Calculated properties

the W/o-Hf$_{0.5}$Zr$_{0.5}$O$_2$/W stack in short circuit ((001)-oriented Pca2_1 film, (110)-oriented metal) (8 cation planes thick, ordered alloy, bcc W strained to fit the film, abrupt single-domain model, polarization counted from cubic fluorite, with Ru in place of the metal of the electrode's first plane at its top interface, polarized toward the top interface, at the interface that the polarization points toward) was studied in r²SCAN+rVV10 (remark: not checked against measurements; an electrode reconstructed), where its 2D density of Zr(film)···Ru(electrode) close contacts equals 15.1 per nm², its shortest contact distance between film Zr and electrode Ru atoms equals 2.73 Å and its mean interfacial bond length between film Zr and electrode Ru equals 3.16 Å.